DFT results

According to r²SCAN, interstitial O atom in the vicinity of the SiO2/Si3N4 interface (host a-Si3N4, depth from interface 1: 0.5 Å, bonded neighbors: 2 Si at q = +1, 2 Si at q = -2) (remark: one site in one model; one charge is only metastable; the glass itself may hold the carrier; the same calculation in HSE06 missed its lab check) has a defect level (+1/0) above EV of a-Si3N4 of -0.26 eV.